We ran HSE06 ΔSCF on r²SCAN+rVV10 geometries on a surface Ga atom (bonded to 5 O, and to F of the adsorbate; 1.6 Å below the adsorbate-free surface's top heavy atom) beside reacted NF3 (split into NO (with O from the slab, with no bond to the surface) and 3 × F (on Ga)) on bare (010) β-Ga2O3 (at a coverage of 0.73/nm²) (remark: its lab check passed, but had no case like this; the surface is metastable, as it has a lower form; its calibration, in a metal, may not carry over; other products may be lower) and found that its BE(Ga 2p3/2) relative to E_vac of the surface prior to adsorption (single-line experimental calibration) is 1123.79 eV.